First-principles data

As measured, Tm (P63/mmc) has an ordered moment of 7 μB (hexagonal, for Tm, neutron diffraction). RPBE predicts that hcp Tm (remark: 4f moments left out) has a spin magnetic moment of Tm of 0.00 Bohr magnetons.